According to MS-B86bl, Al3Zn2NiY3 (P-62m, #189) has a density of states within about 0.2 eV of the Fermi energy of 0.622 states/eV per atom.
According to GW (G0W0@r²SCAN), PtSn3SSe7 (Cm, #8) has a calculated smallest direct gap of 1.201 eV.
According to HSE06, Cd3Hg2S4Se (I-4m2, #119) has a calculated smallest direct gap of 1.255 eV.
At the vdW-DF3-opt1 level, Al5SiTe4 (I4/m) shows a density of states within about 0.2 eV of the Fermi energy of 0.280 states/eV per atom.